Computed values

formula & case & theory & N 1s XPS binding energy on the vacuum scale with single-line experimental calibration [eV] & N 1s core-level shift with respect to N bound to 3 H atoms in gaseous NH$_{3}$ [eV] \\
\hline
gaseous trimethyl(pyrrolidino)silane (SiMe3(NC4H8)) & N atom (bonded to 2 C and Si), isolated molecule & RPBE ΔSCF on r2SCAN+rVV10 geometries & 403.29 & -2.23 \\